- amorphous SiO2 with 4.1 OH per nm², reaction Ru(C6H6)(chd) → Ru(C6H6)* + chd (Ru(C6H6)(chd) = (benzene)(1,3-cyclohexadiene)ruthenium) at a full inhibitor layer of acetic acid (bound by AcOH + OH* → C2H3O2* + H2O; 3.4 per nm²), 1.45 nm² cell, gas at 10 Pa: transition-state theory on r2SCAN+rVV10 (remark: not checked against measurements; from a constrained structure, not a true saddle; one patch of a glass that a learned potential made; the constraint may raise the top; the products lie above the transition state; the slab has a lower form; with estimated vibrations) Arrhenius activation energy of the reaction from the adsorbed state (250 °C) 2.87 eV, log10 of the prefactor of the reaction from the adsorbed state in s⁻¹ (250 °C) 12.8, log10 of the rate constant of the reaction from the adsorbed state in s⁻¹ (250 °C) -14.9, log10 of the reaction probability per collision (250 °C) -26.9
- amorphous Si3N4 surface with 4.3 NH2 nm⁻² and 4.3 NH nm⁻², reaction N-H* + Ru(EtCp)2 → N-Ru(EtCp)* + EtCpH (Ru(EtCp)2 = bis(ethylcyclopentadienyl)ruthenium) at a full inhibitor layer of hexafluoroacetylacetone (enol) (bound by Hhfac + NH2* → C5HO2F6* + NH3; 1.7 per nm²), lateral cell area 1.16 nm², under 10 Pa of gas: transition-state theory on rev-vdW-DF2//r2SCAN+rVV10 (remark: not checked against measurements; its edge-sharing tetrahedra may be unusually reactive; one patch of a glass that a learned potential made; the slab has a lower form; with estimated vibrations) Arrhenius activation energy of the reaction from the adsorbed state (250 °C) 3.09 eV, log10 of the rate constant of the reaction from the adsorbed state in s⁻¹ (250 °C) -16.9, log10 of the reverse rate constant in s⁻¹ (250 °C) 8.7, Arrhenius activation energy of desorption of the gaseous product (250 °C) 1.18 eV, log10 of the rate constant of desorption of the gaseous product in s⁻¹ (250 °C) 7.0, log10 of the reaction probability per collision (250 °C) -32.4